DFT results

Crystal & System & Functional & Remark & Result \\
\hline
V_O–2H complex near the HfSiO$_4$/Si(001) interface & 0.4 Å into amorphous HfSiO$_4$ from interface 1, the upper Si(001) face against HfSiO$_4$ & HSE06 hybrid DFT & one site in one model; the passivant doesn't stay bonded at the defect & net spin polarization N↑ − N↓ in charge state 0 0.00 μB \\
Hf on Si's site near the interface of monoclinic HfO2(001) on amorphous SiO2 & 1.6 Å deep in the a-SiO$_2$ layer measured from interface 2, bonded to 4 O & HSE06 hybrid DFT & one site in one model; its depth differs with its charge & net spin polarization N↑ − N↓ in charge state +1 1 μB; nearest-neighbor distance of the Hf atom, to O, charge state +1 1.866 Å; IAO charge on the hafnium atom (q = +1) 1.71 e; largest Hirshfeld atomic magnetic moment, on O, in charge state +1 0.86 μB \\
an As vacancy near the interface of HfO2 on In-terminated InAs(001) & 8.1 Å into the InAs from interface 1, the upper cation-terminated (001) face of InAs against HfO2, at a site bonded to 4 In & HSE06 hybrid DFT & one site in one model & net spin polarization N↑ − N↓ in charge state -3 0.00 μB; minimum indium–indium separation across the vacancy in the -3 charge state 2.85 Å \\
extra carbon atom in an interstitial position near the SiO$_2$/SiC(1$\bar{1}$00) boundary (4H polytype) & d = 0.6 Å into a-SiO$_2$ (interface 2), coordination 1 O + 1 Si for charge +2 and 3 Si for charge -2 & HSE06 hybrid DFT & one site in one model & net spin polarization N↑ − N↓ in charge state -1 1 μB; nearest-neighbor distance of the C atom, to O, charge state -1 1.331 Å; IAO charge on the carbon atom (q = -1) -0.44 e; largest Hirshfeld atomic magnetic moment, on C, in charge state -1 0.51 μB \\
O vacancy near the interface of SiO2 on Si3N4 (model 2) & 4.2 Å deep in the a-SiO$_2$ layer measured from interface 1, bonded to 2 Si & HSE06 hybrid DFT & one site in one model & net spin polarization N↑ − N↓ in charge state +2 0.00 μB; minimum silicon–silicon separation across the vacancy in the +2 charge state 4.88 Å \\
single As vacancy near where Al$_2$O$_3$ meets the Ga-terminated (001) face of GaAs & 1.7 Å into the GaAs from interface 1, the upper cation-terminated (001) face of GaAs against Al$_2$O$_3$, site bonded to 4 Ga & HSE06 hybrid DFT & one site in one model; the defect moves or rebonds away from this site & net spin polarization N↑ − N↓ in charge state +1 0.00 μB; minimum gallium–gallium separation across the vacancy in the +1 charge state 2.38 Å \\
interstitial H near the interface of Al2O3 on Al0.25Ga0.75N(0001) & 4.8 Å into the amorphous Al2O3 from interface 1, the Ga face, (0001), of Al0.25Ga0.75N against Al2O3, bonded to 1 O at charge +1, bonded to 1 Al at charge -1 & HSE06 hybrid DFT & one site in one model & net spin polarization N↑ − N↓ in charge state -1 0.00 μB; nearest-neighbor distance of the H atom, to Al, charge state -1 1.616 Å; IAO charge on the hydrogen atom (q = -1) -0.26 e \\
Cu on Si's site near the interface of pseudomorphic Si0.75Ge0.25 on Si(001) & 2.0 Å into Si from interface 1, 4-fold Si-coordinated site & HSE06 hybrid DFT & one site in one model & net spin polarization N↑ − N↓ in charge state +1 0.00 μB; nearest-neighbor distance of the Cu atom, to Si, charge state +1 2.319 Å; IAO charge on the copper atom (q = +1) 0.64 e \\
V_Si + 2H complex near the amorphous SiO$_2$/amorphous InGaZnO$_4$ interface & 1.8 angstroms inside the SiO$_2$ (amorphous) from interface 1 & HSE06 hybrid DFT & one site in one model & net spin polarization N↑ − N↓ in charge state +1 1 μB; largest Hirshfeld atomic magnetic moment, on O, in charge state +1 0.55 μB \\
single In adatom on a freestanding 1T-SnSe$_2$ monolayer & - & HSE06 hybrid DFT & such sites, shapes and spins missed their lab check & M$_{tot}$ (spin only, q = +2) 1 μB; minimum In–Se distance for defect charge +2 2.70 Å; perpendicular height of the In atom above the sheet's outermost atomic plane for q = +2 1.64 Å; Bader (QTAIM) charge of the In atom, q = +2 0.93 e; M$_{tot}$ (spin only, q = +1) 0.0 μB; minimum In–Se distance for defect charge +1 3.08 Å \\
missing O atom with S added, near the boundary of amorphous HfO$_2$ on amorphous InGaZnO$_4$ & 0.0 angstroms inside the HfO$_2$ (amorphous) from interface 1 & HSE06 hybrid DFT & one site in one model & net spin polarization N↑ − N↓ in charge state 0 0.00 μB; nearest-neighbor distance of the S atom, to Zn, charge state 0 2.322 Å; IAO charge on the sulfur atom (q = 0) -0.70 e \\
V_S + N near the interface of amorphous HfO$_2$ on single-layer WS$_2$ & 1.5 Å from interface 1, on the WS$_2$ monolayer side & HSE06+D3(BJ) & one site in one model & net spin polarization N↑ − N↓ in charge state -1 0.00 μB; nearest-neighbor distance of the N atom, to W, charge state -1 2.010 Å; IAO charge on the nitrogen atom (q = -1) -0.75 e \\
one N atom on free-standing monolayer h-BN with a four-atom hole (one N and its three neighbours) whose 6 rim atoms are replaced by O & TS geometry for crossing the membrane & HSE06-D3(BJ) on r2SCAN+rVV10 geometries & changing places with one of the sheet's atoms may be far easier & M$_{tot}$ (spin) 3 μB; calculated gap between the highest occupied and lowest unoccupied states at Γ for a sheet supercell of 68 atoms 5.76 eV \\
one HF molecule on free-standing graphene with a four-atom hole (one C and its three neighbours) & at the transition state for passing through & rev-vdW-DF2 on r2SCAN+rVV10 geometries & the spin state depends on the k-mesh & M$_{tot}$ (spin) 0.85 μB \\
O vacancy with added 2 H near the interface of SiO2 on relaxed Si0.5Ge0.5(001) & 0.0 angstroms inside the SiO$_2$ (amorphous) from interface 1 & HSE06 hybrid DFT & one site in one model; the passivant doesn't stay bonded at the defect & net spin polarization N↑ − N↓ in charge state +1 1 μB; largest Hirshfeld atomic magnetic moment, on Si, in charge state +1 0.53 μB \\
Si_ad on free-standing ML phosphorene & - & HSE06 hybrid DFT & such sites, shapes and spins missed their lab check & M$_{tot}$ (spin only, q = +1) 1 μB; minimum Si–P distance for defect charge +1 2.34 Å; perpendicular height of the Si atom above the sheet's outermost atomic plane for q = +1 1.51 Å; Bader (QTAIM) charge of the Si atom, q = +1 0.80 e; M$_{tot}$ (spin only, q = 0) 0.0 μB; minimum Si–P distance for defect charge 0 2.31 Å \\
a Ga dangling bond (backed by three N) with added F near the interface of SiO2 on GaN(1-100) & 0.6 Å into the GaN from interface 1 & HSE06 hybrid DFT & one site in one model & net spin polarization N↑ − N↓ in charge state 0 0.00 μB; nearest-neighbor distance of the F atom, to Ga, charge state 0 1.753 Å; IAO charge on the fluorine atom (q = 0) -0.53 e \\
Ga-site vacancy close to the Al$_2$SiO$_5$/GaN(0001) interface & in GaN, 3.5 Å from interface 1 (GaN (0001), Ga face, against Al$_2$SiO$_5$), 4 N neighbours & HSE06 hybrid DFT & one site in one model & net spin polarization N↑ − N↓ in charge state -3 0.00 μB; minimum nitrogen–nitrogen separation across the vacancy in the -3 charge state 3.49 Å \\
gallium on the hafnium site near the interface of a-HfO$_2$ on a-InGa$_3$Zn$_2$O$_8$ & 0.5 Å deep in the a-HfO$_2$ layer measured from interface 1, bonded to 6 O & HSE06 hybrid DFT & one site in one model & net spin polarization N↑ − N↓ in charge state -1 0.00 μB; nearest-neighbor distance of the Ga atom, to O, charge state -1 1.817 Å; IAO charge on the gallium atom (q = -1) 1.10 e \\
an O vacancy with added 2 H near the interface of amorphous Al2O3 on monolayer WSe2 & 1.7 Å into the amorphous Al2O3 from interface 1 & HSE06+D3(BJ) & one site in one model & net spin polarization N↑ − N↓ in charge state 0 0.00 μB \\
Ru substituting for Te in free-standing monolayer 2H-MoTe$_2$ & - & HSE06 hybrid DFT & such sites, shapes and spins missed their lab check & M$_{tot}$ (spin only, q = -1) 1 μB; minimum Ru–Mo distance for defect charge -1 2.33 Å; Bader (QTAIM) charge of the Ru atom, q = -1 -0.33 e \\
N vacancy decorated with 2 F atoms in the interfacial region of Si$_3$N$_4$ on the polar faces of GaN & depth 1.4 Å in a-Si$_3$N$_4$ from interface 2 with the N face (000$\bar{1}$) of GaN & HSE06 hybrid DFT & one site in one model & net spin polarization N↑ − N↓ in charge state 0 1 μB; largest Hirshfeld atomic magnetic moment, on N, in charge state 0 0.74 μB \\
interstitial H near the interface of amorphous Al2O3 on amorphous SiO2 & 1.5 Å into the amorphous Al2O3 from interface 1, bonded to 1 O at charge +1, bonded to 2 Al at charge -1 & HSE06 hybrid DFT & one site in one model; its depth differs with its charge & net spin polarization N↑ − N↓ in charge state +1 0.00 μB; nearest-neighbor distance of the H atom, to O, charge state +1 0.983 Å; IAO charge on the hydrogen atom (q = +1) 0.38 e \\
vanadium on In's site in free-standing monolayer InSe & - & HSE06 hybrid DFT & such sites, shapes and spins missed their lab check & M$_{tot}$ (spin only, q = -1) 3 μB; minimum V–Se distance for defect charge -1 2.56 Å; Bader (QTAIM) charge of the V atom, q = -1 1.14 e \\